PET-MAD-S 1.6 (machine-learned potential) run on PdSe2 (P63/mmc), 3 GPa finished: enthalpy referenced to the octahedrally coordinated 1T polymorph = 317.8 meV atom⁻¹
LDA run on HfSe2 (Pa-3), at 2 GPa finished: enthalpy referenced to the octahedrally coordinated 1T polymorph = 291.2 meV atom⁻¹